DFT results

## tetragonal cadmium zinc mercury telluride (CdZn2HgTe4) (I-4)
DFT-PBEsol results
formation energy per atom: -0.33 eV atom⁻¹